First-principles data

Within r2SCAN molecular dynamics, the recoil ejection of SiBr from the surface of Si(111), with one H on each top Si atom, then modified (H replaced by Br: 0.9 per nm²) (kick along the outward normal to the group SiBr as a whole, which has 3 Si-Si bonds to the surface and whose Si lies 2.26 Å below the highest atom, 1.15 nm² cell at 0 K, one trajectory after a recoil of 18.78 eV) is found to have a normal kinetic energy of SiBr at 73.42 fs of 8.94 eV, a normal kinetic energy of SiBr at 87.69 fs of 8.27 eV and a normal kinetic energy of SiBr at 100.46 fs of 7.93 eV.